We ran r²SCAN on Al$_4$Ni$_2$Ru$_3$Nb in Amm2, No. 38 and found that its ΔE$_f$ is -0.65 eV per atom.

We ran Stillinger-Weber (force field) on HgZn4Te5 in I-4m2 and found that its frequency of the lowest Γ-point optical mode (negative values denote imaginary frequencies) is 35.97 cm⁻¹.

We ran PET-OMat-S (machine-learned potential) on PdMnYSi$_2$ in I-4m2, No. 119 and found that its K$_0$ is 80 GPa.

We ran SevenNet-0 (machine-learned potential) on Ti2Au2AlIn in Amm2 and found that its K$_0$ is 141 GPa.

Experimentally, Mo3S3Br (R-3) has a = 9.55, c = 10.36 Å. When Mo$_3$S$_3$Br in R-3, No. 148 is calculated with r²SCAN, the lattice parameter along the a axis is 9.611 Å and the unit-cell edge length c is 10.45 Å.

We ran HSE06 on Co substituting for Al in delafossite CuAlO2 in R-3m (1 in 16) and found that its theoretical widest gap in the density of states around E$_F$ is 3.026 eV and its theoretical ε(lowest unoccupied) − ε(highest occupied) is 3.026 eV.

When Y$_2$STe$_2$ in R3m, No. 160 is calculated with r2SCAN+D3(BJ), the hole effective mass (harmonic mean over directions) is 0.474 m0.

When Au substituting for Si (site 2 of 2) in 4H-SiC in P6$_3$mc, No. 186 (1-in-16 replacement) is calculated with HSE06 (remark: doubtful: it includes the strain energy of another functional's geometry), the substitution energy is 6.93 eV.

When Ge substituting for C in AgNCO in P21/m (12.5% Ge) is calculated with vdW-DF-cx (remark: doubtful: the cells may differ in a second way, such as a distortion that only some of them made, so their differences needn't come from the stated change), the theoretical widest gap in the density of states around E$_F$ is 2.022 eV and the theoretical ε(lowest unoccupied) − ε(highest occupied) is 2.022 eV.

When shandite-type In$_2$Rh$_3$S$_2$ is calculated with MS2, the ΔE$_f$ is -0.54 eV per atom.

We ran r2SCAN+D3(BJ)-ATM on a neutral Cu interstitial in Cu2Te in C2/m (24-atom cell) and found that its electronic density of states near the Fermi level (within about 0.4 eV) is 0.220 states/eV per atom.

We ran HISS on a nanosheet of InSiTe$_3$ in C2/m, No. 12 (thickness 1 layer) and found that its VBM depth below vacuum is 5.92 eV.

We ran LDA on InLa$_3$Ge in Fmmm, No. 69 and found that its electronic density of states near the Fermi level (within about 0.4 eV) is 0.907 states/eV per atom.

We ran r²SCAN on ZrRuRhGa in F-43m and found that its electronic density of states near the Fermi level (within about 0.4 eV) is 0.141 states/eV per atom.

We ran PBEsol on Hf substituting for Gd in Ga$_4$NiGd in P2$_1$/m, No. 11 (1-in-4 replacement) and found that its electronic density of states near the Fermi level (within about 0.4 eV) is 0.388 states/eV per atom, its spin polarisation of the electronic states near the Fermi level is -18.99 %, its cell spin magnetic moment is 20.96 Bohr magnetons and its largest local magnetic moment (spin contribution) is 6.903 Bohr magnetons.

When a neutral vacancy on the In sublattice in InZnScY in F-43m, No. 216 (32-atom supercell, elemental reference states) is calculated with r²SCAN, the defect formation enthalpy ΔH$_f$ is 1.90 eV.

We ran PBEsol on Lu substituting for La in SrLaAuIn in F-43m (1 in 8) and found that its substitution energy is 0.24 eV.

When a neutral vacancy on the vanadium sublattice (next to 4 Ti and 4 V) in V$_3$Ti in Fm-3m, No. 225 (cell size N$_{atoms}$ = 32) is calculated with LDA, the electronic density of states near the Fermi level (within about 0.4 eV) is 1.626 states/eV per atom.

We ran r2SCAN+rVV10 on neutral Te on the Li site (6-fold site) in MnLi$_2$TeO$_6$ in C2, No. 5 (cell size N$_{atoms}$ = 30) and found that its cell spin magnetic moment is 12 Bohr magnetons and its largest local magnetic moment (spin contribution) is 3.379 Bohr magnetons.

We ran PBEsol on IrCaB(110) in C2/m, No. 12 (film 10.9 angstroms in thickness) and found that its electronic density of states near the Fermi level (within about 0.2 eV) is 0.322 states/eV per atom.

We ran HSE06 on C15 Co$_2$Ti in Fd-3m, No. 227 and found that its electronic density of states near the Fermi level (within about 0.4 eV) is 0.909 states/eV per atom.

When Cu$_2$AgPSe$_4$(100) in I-42m, No. 121 (film 11.4 angstroms in thickness) is calculated with HSE06, the VBM depth below vacuum is 6.01 eV.

We ran TM on Br substituting for S in YbCsS$_2$ in P6$_3$/mmc, No. 194 (1-in-16 replacement) and found that its electronic density of states near the Fermi level (within about 0.4 eV) is 0.176 states/eV per atom.

When Rh$_8$Ru(100) in I4/mmm, No. 139 (film 8.0 angstroms in thickness) is calculated with HSE06, the theoretical band gap is 0.00 eV.